First-principles data

tetragonal P42/nmc Hf0.5Zr0.5O2 with Sc substituting 6.25% of the cation sites and charge-compensating vacancies on 1.56% of the O sites (in-plane cell vectors of the polar phase's (111) plane scaled by 0% biaxial strain, own orientation of lowest energy, one special quasi-random Hf15Zr15Sc2O63 cell) was studied in r2SCAN (remark: the same calculation in r2SCAN+rVV10 missed its lab check), where its average clamped static dielectric constant equals 65.9, its static permittivity normal to the film at fixed strain, with its fourfold axis at about 55° to the film's normal equals 78.2, its minimum principal static dielectric constant (clamped, constant strain) equals 19.2, its intermediate principal value of the clamped static dielectric tensor equals 69.3 and its highest principal component of the static clamped-strain permittivity equals 109.4.
Within PBEsol, baddeleyite-type (P21/c) HfO2 with 3.12% of O sites left empty and no charge compensation of the vacancies (constrained to polar-phase (111) (ε_biaxial = 0%), own most stable orientation, Hf32O62 per cell) (remark: not checked against measurements; the monoclinic phase is strongly distorted) is found to have an average clamped static dielectric constant of 24.4, a clamped out-of-plane static permittivity, long axis ≈55° and twofold axis ≈55° from the film normal, normal within its acute angle of 20.8, a mean electronic dielectric constant of 5.45, a minimum principal static dielectric constant (clamped, constant strain) of 16.2, an intermediate principal value of the clamped static dielectric tensor of 22.9 and a highest principal component of the static clamped-strain permittivity of 34.2.
a (110) superlattice of perovskite SrTiO3 and CaTiO3 (1 and 1 cation planes in turn, stress-free, space group P42mc, pseudocubic axes a ≤ b, single domain at 0 K and fixed strain) was studied in r2SCAN+rVV10 with PBEsol's Born charges and ε∞ (remark: this method missed its lab check; the cell is polar, so this may be a frozen ferroelectric's response; omits the quantum motion that keeps real SrTiO3 non-polar), where its average static permittivity ⟨εs⟩ equals 115, its out-of-plane static dielectric constant equals 151, its εs along a equals 151, its εb(0) equals 151 and its static permittivity εc equals 42.3.
Be-doped rock-salt MgO (2 Be replacing Mg in 16 formula units) (one quasi-random cell, (111) film at -1% biaxial strain, space group P1, pseudocubic axes a ≤ b ≤ c, single domain at 0 K and fixed strain) was studied in PBEsol (remark: the same calculation in r2SCAN+rVV10 missed its lab check; r2SCAN+rVV10 misses the rise in permittivity seen in real (Be,Mg)O films), where its average static permittivity ⟨εs⟩ equals 10.2, its static relative permittivity along the film normal equals 9.90, its εs along a equals 9.91, its εb(0) equals 9.97 and its static permittivity εc equals 10.7.
tetragonal P42/nmc Hf0.5Zr0.5O2 with Al substituting 6.25% of the cation sites and charge-compensating vacancies on 1.56% of the O sites (in-plane cell vectors of the polar phase's (001) plane scaled by 0% biaxial strain, own orientation of lowest energy, one special quasi-random Hf15Zr15Al2O63 cell) was studied in r2SCAN+rVV10 (remark: this method missed its lab check; the tetragonal cell is distorted, and is tetragonal only on average; functionals disagree widely; the atoms moved further after the cell was relaxed, which leaves some stress), where its average clamped static dielectric constant equals 41.8, its out-of-plane static permittivity at fixed strain, fourfold axis in plane equals 49.9, its minimum principal static dielectric constant (clamped, constant strain) equals 18.4, its intermediate principal value of the clamped static dielectric tensor equals 44.5 and its highest principal component of the static clamped-strain permittivity equals 62.5.
Within PBEsol, monoclinic (P21/c) ZrO2 with Ge on 6.25% of the cation sites, with the dopants filling adjacent cation planes in turn, normal to the polar phase's c axis (stress-free, Zr30Ge2O64 cell) is found to have an average clamped static dielectric constant of 20.6, a minimum principal static dielectric constant (clamped, constant strain) of 17.3, an intermediate principal value of the clamped static dielectric tensor of 20.9 and a highest principal component of the static clamped-strain permittivity of 23.4.
Within HSE06, monoclinic (P21/c) ZrO2 with Y on 12.5% of the cation sites, Ge on 6.25% of the cation sites and compensating vacancies on 3.12% of the O sites (stress-free, one quasi-random Zr26Y4Ge2O62 cell) is found to have an average clamped static dielectric constant of 18.6, a minimum principal static dielectric constant (clamped, constant strain) of 16.4, an intermediate principal value of the clamped static dielectric tensor of 19.1 and a highest principal component of the static clamped-strain permittivity of 20.5.
TiO2:Sb,N (rutile, 2 Sb_Ti + 2 N_O in 8 f.u.) (lowest-energy ordering found, stress-free Imm2 structure, ideal rutile setting with a ≤ b, clamped single-domain response at 0 K) was studied in r2SCAN+rVV10 with PBEsol's Born charges and ε∞ (remark: this method missed its lab check; a very soft mode makes the permittivity uncertain along one axis; functionals disagree on whether it's polar; the cell is polar, so this may be a frozen ferroelectric's response; undoped rutile TiO2 comes out much too soft), where its average static permittivity ⟨εs⟩ equals 439, its εs along a equals 630, its εb(0) equals 630 and its static permittivity εc equals 56.1.
Within PBEsol, magnesium-doped ZrO2, monoclinic P21/c polymorph, 3.12% cation-site substitution, 1.56% of O sites vacant as compensation (in-plane cell vectors of the polar phase's (001) plane scaled by -2% biaxial strain, own orientation of lowest energy, one special quasi-random Zr31MgO63 cell) (remark: not checked against measurements) is found to have an average clamped static dielectric constant of 19.1, a static κ normal to the film at fixed strain, long axis out-of-plane, 2-fold axis in-plane of 16.4, a mean electronic dielectric constant of 5.25, a minimum principal static dielectric constant (clamped, constant strain) of 16.2, an intermediate principal value of the clamped static dielectric tensor of 20.2 and a highest principal component of the static clamped-strain permittivity of 20.9.
Within PBEsol, monoclinic (P21/c) HfO2 (clamped to the polar phase's (101) plane at +1% biaxial strain, in its own lowest orientation) (remark: not checked against measurements; the monoclinic phase is strongly distorted; functionals disagree widely) is found to have an average clamped static dielectric constant of 48.9, a static permittivity normal to the film (at fixed strain, with its long axis at about 45° to the film's normal, its twofold axis in the film's plane and the normal within its acute angle) of 32.8, a minimum principal static dielectric constant (clamped, constant strain) of 17.9, an intermediate principal value of the clamped static dielectric tensor of 30.7 and a highest principal component of the static clamped-strain permittivity of 98.3.
Within r2SCAN, strontium-doped HfO2, monoclinic P21/c polymorph, 3.12% cation-site substitution, 1.56% of O sites vacant as compensation (in-plane cell vectors of the polar phase's (001) plane scaled by -3% biaxial strain, own orientation of lowest energy, one special quasi-random Hf31SrO63 cell) (remark: not checked against measurements) is found to have an average clamped static dielectric constant of 16.9, a static κ normal to the film at fixed strain, long axis out-of-plane, 2-fold axis in-plane of 14.9, a mean electronic dielectric constant of 4.55, a minimum principal static dielectric constant (clamped, constant strain) of 14.4, an intermediate principal value of the clamped static dielectric tensor of 17.8 and a highest principal component of the static clamped-strain permittivity of 18.5.
a rutile TiO2/ZrO2 (110) superlattice (layers alternately 2 and 2 cation planes thick, stress-free, space group P-1, a ≤ b in the ideal rutile setting, mechanically clamped single-domain response at 0 K) was studied in r2SCAN+rVV10 with PBEsol's Born charges and ε∞ (remark: this method missed its lab check; undoped rutile TiO2 comes out much too soft), where its average static permittivity ⟨εs⟩ equals 51.0, its out-of-plane static dielectric constant equals 51.2, its εs along a equals 37.2, its εb(0) equals 39.6 and its static permittivity εc equals 76.2.
Within PBEsol, monoclinic (P21/c) ZrO2 with Ta on 12.5% of the cation sites and compensating vacancies on 3.12% of the cation sites (stress-free, one quasi-random Zr27Ta4O64 cell) is found to have an average clamped static dielectric constant of 21.2, a minimum principal static dielectric constant (clamped, constant strain) of 17.4, an intermediate principal value of the clamped static dielectric tensor of 22.3 and a highest principal component of the static clamped-strain permittivity of 24.0.
Within r2SCAN, polar orthorhombic (Pca21) Hf0.5Zr0.5O2 with Dy on 12.5% of the cation sites and compensating vacancies on 3.12% of the O sites (stress-free, one quasi-random Hf14Zr14Dy4O62 cell) is found to have an average clamped static dielectric constant of 24.7, a clamped static relative permittivity along a (long axis) of 20.9, a constant-strain static dielectric constant, b-axis component of 24.9 and a low-frequency dielectric constant along [001], the polar axis, at constant strain of 28.3.
Within r2SCAN, monoclinic Hf0.5Zr0.5O2, space group P21/c, with Ti substituted on 6.25% of the cation sublattice (in-plane cell vectors of the polar phase's (001) plane scaled by -3% biaxial strain, own orientation of lowest energy, one special quasi-random Hf15Zr15Ti2O64 cell) (remark: not checked against measurements) is found to have an average clamped static dielectric constant of 18.9, a static κ normal to the film at fixed strain, long axis out-of-plane, 2-fold axis in-plane of 16.0, a mean electronic dielectric constant of 4.86, a minimum principal static dielectric constant (clamped, constant strain) of 15.4, an intermediate principal value of the clamped static dielectric tensor of 20.1 and a highest principal component of the static clamped-strain permittivity of 21.2.
Within r2SCAN, tetragonal P42/nmc ZrO2 with Mg substituting 6.25% of the cation sites and charge-compensating vacancies on 3.12% of the O sites (in-plane cell vectors of the polar phase's (111) plane scaled by +2% biaxial strain, own orientation of lowest energy, one special quasi-random Zr30Mg2O62 cell) (remark: the same calculation in r2SCAN+rVV10 missed its lab check; the tetragonal cell is distorted, and is tetragonal only on average) is found to have an average clamped static dielectric constant of 32.1, a static permittivity normal to the film at fixed strain, with its fourfold axis at about 55° to the film's normal of 26.3, a minimum principal static dielectric constant (clamped, constant strain) of 21.2, an intermediate principal value of the clamped static dielectric tensor of 33.1 and a highest principal component of the static clamped-strain permittivity of 42.0.